Computed values

Task: estimate the r2SCAN result for the point defect Ag_{Pd} (5-fold site) in Sn₇Pd₄Sr₃ (P1̄) (1-in-8 replacement).
Answer: substitution energy E_sub 1.11 eV

Task: estimate the r2SCAN result for Li2TlCl3 (Immm).
Answer: mean atomic volume 22.5 Å³ per atom

Task: estimate the HSE06 result for Ni₅CoMnFe₅ (Cm).
Answer: total magnetic moment per atom 2.02 μ_B/atom

Task: estimate the HSE12s result for Fe substituting for Ti (site 1 of 2) in HfTi5Nb2N8 (I4/mmm) (10% Fe).
Answer: maximum local spin moment 3.542 μ_B